Simulation summary

* wurtzite AlN alloyed with In at 16.7% of the cation sites, single-domain (0001) epitaxial film, +1% biaxial strain, alloy modeled by one Al<sub>40</sub>In<sub>8</sub>N<sub>48</sub> SQS: LDA (remark: not checked against measurements) elastic constant C11 342 GPa, elastic constant C12 124 GPa, elastic constant C13 108 GPa, elastic constant C33 329 GPa, elastic constant C44 102 GPa
* NH2NH adsorbed on Ru(0001) precovered with 0.6 cymene per nm², 1.59 nm² cell, cymene: p-cymene: optB88-vdW//rev-vdW-DF2 (remark: the same calculation in rev-vdW-DF2 missed its lab check on clean surfaces; the clean surface's cell may differ in width) change in adsorption energy from the clean surface (positive if weaker) 0.16 eV
* carbon-depositing step CH<sub>2</sub>C* → CH<sub>2</sub>* + C* on the (111) face of iridium: r2SCAN+rVV10//rev-vdW-DF2 (remark: the same calculation in rev-vdW-DF2 missed its lab check; further bonds break past the saddle) activation barrier from the adsorbed reactant 1.92 eV
* the third transition state in the aqueous cleavage of the Al-O bond of Al(OH)2(H2O)-OSi(OH)3 (a cluster model of a silicate of Al) by oxalic acid, 3 further explicit waters, etchant at 1 mol/L, a path on which the metal first binds the new group; at this point: H transfer: B3LYP-D4/C-PCM Al-O distance (bond to the leaving group) 1.891 Å, magnitude of the imaginary frequency 402 cm-1
* amorphous phase of In-Ga-Zn-O with 10:1:1 cation stoichiometry, O atom (bonded to 4 In; 3.44 Å from the defect) at an O vacancy (charge 0; the missing O was bonded to 2 In and 1 Ga; nearest metals In at 1.7 Å, In at 1.8 Å, Ga at 2.2 Å, In at 3.6 Å and Zn at 3.8 Å): LAK on r2SCAN geometries (remark: such values missed their lab check; a learned potential made the glass; it may ionize in a larger cell) quadrupole coupling C_Q of ¹⁷O -2.86 MHz
* silicon, monovacancy neighboring oxygen at an interstitial site, charge +1, spin 1/2, about C2v symmetry, nucleus: O with 2 Si at 1.71 Å, part of the defect, 3.23 Å from the atom with the most spin: PBEsol on HSE06 geometries (remark: another electronic state than HSE06's) isotropic ¹⁷O hyperfine coupling a -35.3 MHz, axial ¹⁷O hyperfine coupling b (A∥ = a + 2b) -0.07 MHz, quadrupole coupling eQVzz/h of ¹⁷O -6.23 MHz, net spin on the atom (in its Voronoi cell) 0.019 electrons
* gas-phase reaction B(NiPr2)3 → B(NHiPr)(NiPr2)2 + propene: ωB97M(2)//PBE0-D3(BJ) (remark: not checked against measurements) reaction enthalpy at 298 K 37.9 kJ/mol
* bare amorphous InGaZnO4, Si atom (in C6H15O3Si; bonded to 3 O, and to O of the surface) of reacted Si(OEt)4 (split into C6H15O3Si (on O and Zn) and C2H5O (on Zn)), coverage 0.86 per nm²: PBEsol ΔSCF on r2SCAN+rVV10 geometries (remark: its lab check passed, but had no case like this; one small patch, and a learned potential made the glass; other products may be lower) core-level Si 2p3/2 binding energy (from the vacuum level of the adsorbate-free surface, calibrated to one measured line) 107.98 eV
* bimolecular gas-phase addition step BH<sub>3</sub> + MoOCl<sub>4</sub> → MoH(BH<sub>2</sub>O)Cl<sub>4</sub>: CCSD(T)//ωB97X-D3(BJ) (remark: not checked against measurements; one step's saddle wasn't found in DFT; its basis overbinds saddles with such heavy atoms, so the barrier is probably too low) transition-state enthalpy at 298 K (relative to the separated reactants, singlet path, step 1 of 2) 12.2 kJ/mol
* α-alumina [R-3c], gallium on the aluminum site, charge -1, spin 1/2, about C3 symmetry, nucleus: Al with 6 O at 1.85 to 1.99 Å, 3.37 Å from the atom with the most spin, mean of 3 alike: r2SCAN on HSE06 geometries (remark: this charge is never the stable one; the isotropic part lacks core polarization) isotropic ²⁷Al hyperfine coupling a 6.96 MHz, axial ²⁷Al hyperfine coupling b (A∥ = a + 2b) 0.51 MHz
* ring-opening reaction of cyclo[CCH(O)CHCCHCH]* to adsorbed CHCCHCHCCHO over W(110): rev-vdW-DF2 C-C distance in the transition state (breaking bond) 1.81 Å, magnitude of the transition state's imaginary frequency (rigid slab) 404 cm-1, net Bader charge on the adsorbate in the transition state -2.34 e, zero-point correction to the forward barrier -0.05 eV
* aqueous-phase scission of the tungsten–oxygen bond in WO<sub>2</sub>(OH)-OWO<sub>2</sub>OH (a molecular model for WO<sub>3</sub>) by H<sub>2</sub>SO<sub>4</sub>, 3 extra explicit H2O, [preassociated etchant] = 1 M, via initial coordination of the entering group to the metal: r2SCAN-D4/SMD//B3LYP-D4 (remark: this method missed its lab check; the change with temperature is unreliable; a lower path may exist; the metal has fewer neighbors than in many solids, so may react far more easily than its film; the metal may hold too few waters; ωB97M-V's barriers on metals are below measured ones; forms with a further bridge, which can be much lower, were left out) log10 of the Eyring rate per bond in s⁻¹ (80 °C, 1 mol/L of preassociated etchant) 6.7, log10 of the Eyring rate per bond in s⁻¹ (160 °C, 1 mol/L of preassociated etchant) 7.8
* amorphous phase of In-Ga-Zn-O with 1:3:2 cation stoichiometry, Zn atom (bonded to 5 O; 3.73 Å from the defect) at interstitial H (charge -1; as a hydroxyl; nearest metals Ga at 2.4 Å, Zn at 2.6 Å, In at 2.9 Å, Zn at 3.0 Å and Zn at 3.0 Å): r2SCAN (remark: not checked against measurements; a learned potential made the glass; metals trap two of the electrons, and in HSE06 such forms are almost never as stable as charge +1; includes a lasting rearrangement of the glass; without the cell's charged background, about 0.2 eV higher per unit of positive charge; with the core hole its sign may differ) initial-state Zn 1s binding-energy shift (relative to its element's mean in the defect-free film) -0.38 eV, initial-state Zn 1s binding-energy shift (relative to the same atom without the defect) -0.21 eV
* rutile-phase TiO<sub>2</sub>, (111) film clamped to the lattice of SnO2, space group Cc, the ideal rutile cell's axes a ≤ b, single domain at 0 K and fixed strain: PBEsol (remark: the same calculation in r2SCAN+rVV10 missed its lab check; the cell is polar, so this may be a frozen ferroelectric's response; undoped rutile TiO2 comes out much too soft) mean static permittivity 89.3, static permittivity normal to the film 113, static permittivity along a 59.3, static permittivity along b 59.3, static permittivity along c 149
* the gas-phase dissociation SiFBr3 → SiFBr2 + Br: CCSD(T)//ωB97X-D3(BJ) (remark: not checked against measurements) bond dissociation energy at 0 K 3.92 eV
* CH3F adsorbed on hydroxylated monoclinic ZrO2(-111), with 4.5 bridging OH per nm², coverage 0.75 per nm², intact: HSE06-D3//r2SCAN+rVV10 (remark: not checked against measurements) adsorption energy (negative if bound) -0.58 eV
* gas-phase reaction cyclo[CH2CH2CH2CHCH] → cyclo[CH2CH2CHCHCH] + H: optB88-vdW//PBE0-D3(BJ) (remark: not checked against measurements) reaction enthalpy at 298 K 336.2 kJ/mol
* reaction H<sub>3</sub>PO<sub>4</sub> + GeCl(OH)<sub>3</sub> → HCl + P(O)(OH)<sub>2</sub>(OGe(OH)<sub>3</sub>) in water, 1 molar in pure water, molecules treated as undissociated, explicit solvent omitted: ωB97M-V/C-PCM//B3LYP-D4 (remark: checked against only a few measurements) Gibbs energy of reaction at 25 °C 29.5 kJ/mol
* initially bare wurtzite ZnO(10-10) with 3.0 O per 100 Å² replaced by S, reaction O(surface) + 1/2 S2(g) → S(surface) + 1/2 O2(g), 1.34 nm² slab cell: RPBE//r2SCAN+rVV10 (remark: not checked against measurements) mean reaction energy (from zero up to this coverage) 0.50 eV
* the aqueous cleavage of the Si-Si bond of Si(SiH3)2(OH)-SiH3 (a cluster model of silicon) by HF2⁻, 2 further explicit waters, etchant at 1 mol/L, associative path: DLPNO-CCSD(T)/CBS//B3LYP-D4 plus ωB97M-V/SMD solvation (remark: this method missed its lab check; the change with temperature is unreliable) log10 of the Eyring rate per bond in s⁻¹ (80 °C, 1 mol/L of etchant) -0.4
* a vacancy of Te beside a vacancy of Te in the same plane in free-standing monolayer GaTe: dielectric-dependent range-separated hybrid r2SCAN (remark: such values missed their lab check) transition level above valence band (+1/0) 0.72 eV, transition level below conduction band (+1/0) 2.11 eV, transition level relative to the vacuum level (+1/0) -5.37 eV, transition level above valence band (0/-1) 1.62 eV, transition level below conduction band (0/-1) 1.22 eV, transition level relative to the vacuum level (0/-1) -4.47 eV
* amorphous HfO<sub>2</sub> surface bearing 6.7 OH groups per nm², reaction [C4H10N]* + HfCp(NMe2)3 → NMe2* + [C4H10N]Hf(C5H5)(NMe2)2 (HfCp(NMe2)3 = (cyclopentadienyl)tris(dimethylamido)hafnium) at a full inhibitor layer of butylamine (bound by BuNH2 + OH* → C4H10N* + H2O; 4.2 per nm²), less one molecule per cell,, in-plane cell area 1.19 nm²: rev-vdW-DF2//r2SCAN+rVV10 (remark: not checked against measurements; one patch of a glass that a learned potential made) reaction energy (from the separated reactants to the separated products) 0.27 eV
* Nb2N [P-31m], Co on Nb's site: RPBE on r2SCAN geometries (remark: not checked against measurements) solution energy (against bulk Co and bulk Nb) 2.28 eV
* rutile TiO2 with 1 Sr for Ti and 2 Ta for Ti in 8 formula units, lowest arrangement found, stress-free, space group Cm, the ideal rutile cell's axes a ≤ b: r2SCAN+rVV10 (remark: not checked against measurements) lattice constant a 4.851 Å, lattice constant b 4.851 Å, lattice constant c 3.071 Å, volume per formula unit 35.97 Å³, largest deviation of a cell angle from 90° 5.5 degrees
* bare Cu(111) surface versus a methylated amorphous SiO<sub>2</sub> surface used to model SiOCH, with 2.8 Si-CH<sub>3</sub> and 1.4 OH per nm², initial uptake of bis(cyclopentadienyl)cobalt with no inhibitor, under 10 Pa of precursor: transition-state theory on rev-vdW-DF2//r2SCAN+rVV10 (no better than guessing on published processes) (remark: this method missed its lab check on sticking probabilities; first steps on ideal surfaces, not a film's selectivity; one patch of a glass that a learned potential made; the slab may have a lower form; this approach missed its lab check on selectivity; uptake on Cu(111) may be too high) log10 of the uptake rate on Cu(111) over that on SiOCH (150 °C) 10.5, log10 of the uptake rate on Cu(111) over that on SiOCH (250 °C) 7.4, log10 of the uptake rate on Cu(111) over that on SiOCH (350 °C) 5.4
* Cu2O(100) with 5.6 bridging OH per nm² (a model of copper's native oxide), reaction [C4H9S]* + HfCl4 → Cl* + [C4H9S]HfCl3 at a full inhibitor layer of butanethiol (bound by BuSH + OH* → C4H9S* + H2O; 5.6 per nm²), less one molecule per cell,, 1.43 nm² cell: rev-vdW-DF2//r2SCAN+rVV10 (remark: not checked against measurements; from a constrained structure, not a true saddle; the true top may be higher) transition-state energy (relative to the separated reactants) 1.90 eV, activation barrier (from the adsorbed state) 2.26 eV
* YAG garnet, sodium at an interstitial site, under the most favourable growth conditions for the dopant, Δμ_Na = 0 eV relative to the elemental phase: r2SCAN with HSE06 band edges (remark: a lower state may be missing; not checked against measurements) formation energy with Fermi level at valence band top (charge +1) -0.74 eV, formation energy with Fermi level in mid gap 2.39 eV
* amorphous phase of In-Ga-Zn-O with 1:1:2 cation stoichiometry, In atom (bonded to 6 O; 3.39 Å from the defect) at interstitial H (charge -1; as H on metal; nearest metals Ga at 1.7 Å, In at 1.9 Å, Zn at 2.7 Å, In at 3.1 Å and Zn at 3.2 Å): LAK on r2SCAN geometries (remark: such values missed their lab check, which had only other elements; a learned potential made the glass; usually not the lowest form at this charge; the sign means little, as η is near 1) quadrupole coupling C_Q of ¹¹⁵In -251 MHz
* free pair of neutral manganese and lutetium atoms, b = 0 trajectory on the lowest electronic state found, as a function of relative translational energy: scalar-relativistic MP2 (remark: not checked against measurements; less sure, as one determinant describes the pair poorly; far from CCSD(T), as second order isn't enough) distance of closest approach (at 3 eV) 1.621 Å
* aqueous reaction Si(NH<sub>2</sub>)<sub>2</sub>(OH)-OSiH<sub>3</sub> + H<sub>3</sub>O⁺ (acid hydrolysis of the Si-O bond, silicon oxynitride cluster model), with 3 extra explicit water molecules and 1 M etchant, via an associative route: ωB97M-V/SMD//B3LYP-D4 (remark: this method missed its lab check) electronic energy of the reactant complex relative to the separated reactants -79.9 kJ/mol, electronic energy of the first transition state relative to the separated reactants (Si-O forms) -73.1 kJ/mol, electronic energy of the first intermediate relative to the separated reactants (adduct) -94.8 kJ/mol, electronic energy of the second transition state relative to the separated reactants (H transfer) -81.3 kJ/mol, electronic energy of the second intermediate relative to the separated reactants (adduct) -83.2 kJ/mol, electronic energy of the third transition state relative to the separated reactants (2 H transfers) -75.9 kJ/mol
* free pair of neutral aluminum and cobalt atoms, lowest-lying state found, rV(r)/(Z_1Z_2) in atomic units: scalar-relativistic r2SCAN (remark: not checked against measurements; r2SCAN's free Co atom has a configuration that isn't the lowest in CCSD(T)) screening function (0.8 Å apart) 0.0234, screening function (0.9 Å apart) 0.0156, screening function (1 Å apart) 0.0104, screening function (1.1 Å apart) 0.00696, screening function (1.2 Å apart) 0.00471, screening function (1.3 Å apart) 0.00321
* the aqueous equilibrium [NiF(H2O)5]⁺ + F⁻ ⇌ [NiF2(H2O)4] + H2O: ωB97M-V/C-PCM//B3LYP-D4 with no outer waters (remark: the same calculation in ωB97M-V/SMD missed its lab check) log10 of the binding constant at 25 °C 10.9